When a tin substitutional complexed with the carbon interstitial (Sn_Si–C_i) in Si-I (charge -1, spin 1/2, about Cs symmetry, nucleus: Si with 1 C at 1.79 Å and 3 Si at 2.32 to 2.41 Å, 3.1 Å from the atom with the most spin) is calculated with DD-PBE0 on HSE06 geometries (remark: probably depends on the cell's size; the isotropic part lacks core polarization), the isotropic part of the ²⁹Si hyperfine tensor is -52.5 MHz and the b(²⁹Si) (A∥ = a + 2b) is -0.60 MHz.